PET-OMAD-S (machine-learned potential) predicts that Ag2 Ba1 (space group P6/mmm, #191) (remark: without LO-TO splitting) has a highest optical phonon frequency at Γ of 133 cm^-1.
HSE06+D3(BJ) predicts that C5H5N3O (space group P-1, #2) (at 8 GPa) (remark: without LO-TO splitting) has a highest optical phonon frequency at Γ of 3610 cm^-1.
MACE-MPA-0 (machine-learned potential) predicts that Fe3 Mn1 Si4 (space group R3, #146) (remark: without LO-TO splitting) has a highest optical phonon frequency at Γ of 397 cm^-1.
PET-MAD-S 1.6 (machine-learned potential) gives F6 Fr2 Pt1 (space group Fm-3m, #225) (remark: without LO-TO splitting) a highest optical phonon frequency at Γ of 559 cm^-1.
GGA-PBEsol predicts that C1 Cr2 Ta1 (space group Cmmm, #65) (remark: without LO-TO splitting) has a highest optical phonon frequency at Γ of 735 cm^-1.
PET-OMat-S (machine-learned potential) gives Ge1 Ni5 Si1 (space group P4/mmm, #123) (remark: without LO-TO splitting) a highest optical phonon frequency at Γ of 406 cm^-1.
GGA-PBEsol gives MnCoPd2Ni2 (space group P2/m) (remark: without LO-TO splitting) a highest optical phonon frequency at Γ of 281 cm^-1.
PET-MAD-S 1.6 (machine-learned potential) predicts that Al1 As1 Ga2 N2 (space group C2221, #20) (remark: without LO-TO splitting) has a highest optical phonon frequency at Γ of 634 cm^-1.
MACE-MPA-0 (machine-learned potential) predicts that titanium monosilicide (space group Cmmm, #65) (+0.5% uniaxial strain along [001]) (remark: without LO-TO splitting) has a highest optical phonon frequency at Γ of 372 cm^-1.
PET-OMAD-S (machine-learned potential) predicts that In7N3P3As (space group Imm2) (remark: without LO-TO splitting) has a highest optical phonon frequency at Γ of 477 cm^-1.
GGA-PBEsol predicts that Fe2 O12 Te3 (space group P21/c, #14) (remark: not the ground state; without LO-TO splitting) has a highest optical phonon frequency at Γ of 825 cm^-1.
SevenNet-0 (machine-learned potential) gives Au1 Ga1 Sc1 (space group P-62m, #189) (remark: without LO-TO splitting) a highest optical phonon frequency at Γ of 188 cm^-1.
GGA-PBEsol predicts that F6 W1 Y1 (space group Fm-3m, #225) (remark: without LO-TO splitting) has a highest optical phonon frequency at Γ of 607 cm^-1.
GGA-PBEsol gives Fe1 Ir4 Sn1 Zn2 (space group P4/mmm, #123) (remark: without LO-TO splitting) a highest optical phonon frequency at Γ of 253 cm^-1.
MACE-MPA-0 (machine-learned potential) gives W2Co4CuNi (space group P4/nmm) (remark: without LO-TO splitting) a highest optical phonon frequency at Γ of 249 cm^-1.
EAM (force field) predicts that MoPtAu (space group Cmmm) (remark: without LO-TO splitting) has a highest optical phonon frequency at Γ of 179 cm^-1.
PET-OMat-S (machine-learned potential) predicts that Co5 Ni1 Pd4 (space group P3m1, #156) (remark: without LO-TO splitting) has a highest optical phonon frequency at Γ of 286 cm^-1.
GGA-PBEsol predicts that Bi2 C1 F2 (space group P-3m1, #164) (remark: without LO-TO splitting) has a highest optical phonon frequency at Γ of 371 cm^-1.
r²SCAN gives Au3Cu4In2 (space group C2/m) (remark: without LO-TO splitting) a highest optical phonon frequency at Γ of 177 cm^-1.
rVV10 gives Mo4 S5 Se2 Te1 (space group Cm, #8) (remark: without LO-TO splitting) a highest optical phonon frequency at Γ of 411 cm^-1.
GGA-PBEsol predicts that Ta2 Ti1 W8 (space group C2/m, #12) (remark: without LO-TO splitting) has a highest optical phonon frequency at Γ of 298 cm^-1.
MACE-MPA-0 (machine-learned potential) gives O6 Sc2 Sr3 (space group I4/mmm, #139) (remark: without LO-TO splitting) a highest optical phonon frequency at Γ of 659 cm^-1.
MACE-MPA-0 (machine-learned potential) gives Ca2 Cu3 O6 Ru1 (space group C2/m, #12) (remark: without LO-TO splitting) a highest optical phonon frequency at Γ of 576 cm^-1.
GFN1-xTB (tight binding) predicts that Al4 As2 N1 P1 (space group P3m1, #156) (remark: without LO-TO splitting) has a highest optical phonon frequency at Γ of 568 cm^-1.
MACE-MPA-0 (machine-learned potential) predicts that Ca1 O6 Sn2 Sr1 (space group P4/mmm, #123) (remark: without LO-TO splitting) has a highest optical phonon frequency at Γ of 752 cm^-1.
MACE-MPA-0 (machine-learned potential) predicts that Li1 Rh1 Sn1 Ti1 (space group F-43m, #216) (remark: without LO-TO splitting) has a highest optical phonon frequency at Γ of 417 cm^-1.
HSE gives Al4 Ni3 Ru1 (space group P4/mmm, #123) (remark: without LO-TO splitting) a highest optical phonon frequency at Γ of 430 cm^-1.
r²SCAN gives Sc3 Te4 (space group I-43d, #220) (remark: without LO-TO splitting) a highest optical phonon frequency at Γ of 205 cm^-1.
PET-OMat-S (machine-learned potential) gives Hg5 Mg3 S7 Se1 (space group P3m1, #156) (remark: without LO-TO splitting) a highest optical phonon frequency at Γ of 359 cm^-1.
r²SCAN gives Hg3BeSTe3 (space group R3m) (remark: without LO-TO splitting) a highest optical phonon frequency at Γ of 459 cm^-1.
vdW-DF-cx gives Br1 F3 Rb4 (space group Pmmm, #47) (remark: without LO-TO splitting) a highest optical phonon frequency at Γ of 215 cm^-1.
PET-OMat-S (machine-learned potential) gives Ru2RhNiAl4 (space group P4mm) (remark: without LO-TO splitting) a highest optical phonon frequency at Γ of 374 cm^-1.